Q: What does HSE06-D3(BJ)//r2SCAN+rVV10 give for the vacancy left by removing a top Cu atom (originally bonded to 3 Br) and 1 Br on CuBr(110) (1.78 nm² cell) (remark: not checked against measurements; the whole slab distorted, so it may not be the real surface)?
A: The change in energy once the other metal atoms can change sites is 0.18 eV.